Task: estimate the PBEsol on HSE06 geometries result for an Y substitutional on Si (Y_Si) in 4H-carborundum (4H polytype, charge 0, spin 1/2, on the quasi-cubic site of Si, about Cs symmetry, nucleus: C with 4 Si at 1.86 to 1.89 Å, 2.91 Å from the atom with the most spin, mean of 2 alike).
Answer: isotropic ¹³C hyperfine coupling constant 2.65 MHz, ¹³C anisotropic hyperfine parameter b (A∥ = a + 2b) 1.82 MHz and spin-up minus spin-down electron count in the atom's Voronoi cell 0.014 electrons